{"compound": "wurtzite AlN", "system": "Hf at the Al position, net magnetization 0 μB (q = +1), 1 μB (q = 0)", "method": "r2SCAN meta-GGA", "remark": "such values missed their lab check", "E_rel (q = +1, from the q = 0 geometry) [eV]": 1.08, "Huang–Rhys factor in charge state +1, starting from the geometry of charge state 0": 24, "energy of the effective phonon mode at charge +1, 1D configuration coordinate for the +1/0 transition [meV]": 40, "E_rel (q = 0, from the q = +1 geometry) [eV]": 0.80, "Huang–Rhys factor in charge state 0, starting from the geometry of charge state +1": 18, "energy of the effective phonon mode at charge 0, 1D configuration coordinate for the +1/0 transition [meV]": 38}
{"compound": "tetragonal SrTiO3", "space_group": "I4/mcm", "system": "vacancy of Ti, net spin 0 μB at charge 0 and 1 μB at charge -1, in a metastable form at charge 0", "method": "r2SCAN meta-GGA", "remark": "a lower electronic state was found; one charge is never the lowest (negative U); one charge would lose its carrier to a band; depends on the cell's size; may include a distortion of the host itself; such values missed their lab check", "E_rel (q = 0, from the q = -1 geometry) [eV]": 0.43, "Huang–Rhys factor in charge state 0, starting from the geometry of charge state -1": 12, "energy of the effective phonon mode at charge 0, 1D configuration coordinate for the 0/-1 transition [meV]": 13, "E_rel (q = -1, from the q = 0 geometry) [eV]": 0.56, "Huang–Rhys factor in charge state -1, starting from the geometry of charge state 0": 18, "energy of the effective phonon mode at charge -1, 1D configuration coordinate for the 0/-1 transition [meV]": 18}
{"compound": "hexagonal GaN", "system": "vacancy–F defect pair (V_Ga–F_i), net magnetization 0 μB (q = -2), 1 μB (q = -3)", "method": "DD-r2SCAN", "remark": "a lower electronic state was found; one charge is never the lowest (negative U); from an extrapolated curve; such values missed their lab check", "E_rel (q = -3, from the q = -2 geometry) [eV]": 4.31}
{"compound": "baddeleyite-type HfO2", "system": "S–vacancy defect pair (S_O–V_O), on O bonded to 3 Hf at 2.08 Å on average and O bonded to 3 Hf at 2.08 Å on average, magnetization 0 μB per cell at charge 0 and 1 μB per cell at charge -1, not the lowest-energy form at charge 0", "method": "HSE06 hybrid DFT", "remark": "one charge is never the lowest (negative U); from an extrapolated curve; such values missed their lab check", "E_rel (q = -1, from the q = 0 geometry) [eV]": 0.77, "Huang–Rhys factor in charge state -1, starting from the geometry of charge state 0": 24}
{"compound": "zinc-blende SiGe", "system": "B–vacancy defect pair (B_Si–V_Si), ordered alloy, total magnetic moment 2 μB for q = -1 and 1 μB for q = -2", "method": "HSE06 hybrid DFT", "remark": "the spin is unsure; the pair isn't bound at some charges; such values missed their lab check", "E_rel (q = -1, from the q = -2 geometry) [eV]": 0.21, "Huang–Rhys factor in charge state -1, starting from the geometry of charge state -2": 18, "energy of the effective phonon mode at charge -1, 1D configuration coordinate for the -1/-2 transition [meV]": 12, "E_rel (q = -2, from the q = -1 geometry) [eV]": 0.14, "Huang–Rhys factor in charge state -2, starting from the geometry of charge state -1": 15, "energy of the effective phonon mode at charge -2, 1D configuration coordinate for the -1/-2 transition [meV]": 10}
{"compound": "zincite (ZnO)", "system": "Au at the Zn position, net magnetization 0 μB (q = +1), 1 μB (q = 0)", "method": "HISS", "remark": "a lower electronic state was found; such values missed their lab check", "E_rel (q = +1, from the q = 0 geometry) [eV]": 1.51, "E_rel (q = 0, from the q = +1 geometry) [eV]": 2.10}
{"compound": "HfZrO4", "space_group": "Pc, no. 7", "system": "Fe at the Hf position, μ_tot(q = +2) = 4 μB, μ_tot(q = +1) = 5 μB, q = +1 in a metastable atomic configuration", "method": "DD-r2SCAN", "remark": "the same atoms are lower as another defect; a lower electronic state was found; from an extrapolated curve; such values missed their lab check", "E_rel (q = +2, from the q = +1 geometry) [eV]": 0.96, "Huang–Rhys factor in charge state +2, starting from the geometry of charge state +1": 22}
{"compound": "4H-SiC", "system": "N–vacancy defect pair (N_C–V_C), hexagonal and quasi-cubic C sites, net spin 0 μB at charge +1 and 1 μB at charge 0, metastable configuration at charge 0", "method": "HISS", "remark": "such values missed their lab check", "E_rel (q = +1, from the q = 0 geometry) [eV]": 0.81, "Huang–Rhys factor in charge state +1, starting from the geometry of charge state 0": 22, "energy of the effective phonon mode at charge +1, 1D configuration coordinate for the +1/0 transition [meV]": 34, "E_rel (q = 0, from the q = +1 geometry) [eV]": 0.65, "Huang–Rhys factor in charge state 0, starting from the geometry of charge state +1": 20, "energy of the effective phonon mode at charge 0, 1D configuration coordinate for the +1/0 transition [meV]": 30}
{"compound": "β-Si3N4", "system": "Al–C defect pair (Al_Si–C_Si), net magnetization 0 μB (q = -1), 1 μB (q = -2)", "method": "r2SCAN meta-GGA", "remark": "the pair isn't bound at some charges; such values missed their lab check", "E_rel (q = -1, from the q = -2 geometry) [eV]": 1.13, "Huang–Rhys factor in charge state -1, starting from the geometry of charge state -2": 17, "energy of the effective phonon mode at charge -1, 1D configuration coordinate for the -1/-2 transition [meV]": 60, "energy of the effective phonon mode at charge -2, 1D configuration coordinate for the -1/-2 transition [meV]": 40, "luminescence band width at 0 K for capture of a hole by the defect with charge -2 [eV]": 0.45}
{"compound": "zinc-blende ZnS", "space_group": "F-43m, no. 216", "system": "S monovacancy, net magnetization 0 μB (q = 0), 1 μB (q = -1)", "method": "r2SCAN meta-GGA", "remark": "such values missed their lab check", "E_rel (q = 0, from the q = -1 geometry) [eV]": 0.76, "Huang–Rhys factor in charge state 0, starting from the geometry of charge state -1": 55, "energy of the effective phonon mode at charge 0, 1D configuration coordinate for the 0/-1 transition [meV]": 13, "energy of the effective phonon mode at charge -1, 1D configuration coordinate for the 0/-1 transition [meV]": 15, "luminescence band width at 0 K for capture of a hole by the defect with charge -1 [eV]": 0.25}
{"compound": "MgO", "space_group": "Fm-3m, no. 225", "system": "Ni at the Mg position, net magnetization 1 μB (q = +1), 2 μB (q = 0)", "method": "DD-r2SCAN", "remark": "such values missed their lab check", "E_rel (q = +1, from the q = 0 geometry) [eV]": 1.28, "Huang–Rhys factor in charge state +1, starting from the geometry of charge state 0": 19, "energy of the effective phonon mode at charge +1, 1D configuration coordinate for the +1/0 transition [meV]": 59, "E_rel (q = 0, from the q = +1 geometry) [eV]": 1.66, "Huang–Rhys factor in charge state 0, starting from the geometry of charge state +1": 24, "energy of the effective phonon mode at charge 0, 1D configuration coordinate for the +1/0 transition [meV]": 63}
{"compound": "InGaZnO4", "space_group": "P2/m, no. 10", "system": "Mg–F defect pair (Mg_Zn–F_i), ordered cations, spin moment of 1 μB in the 0 charge state and 0 μB in the -1 charge state", "method": "HSE06 hybrid DFT", "remark": "the same atoms are lower as another defect; from an extrapolated curve; such values missed their lab check", "E_rel (q = 0, from the q = -1 geometry) [eV]": 1.07, "Huang–Rhys factor in charge state 0, starting from the geometry of charge state -1": 46}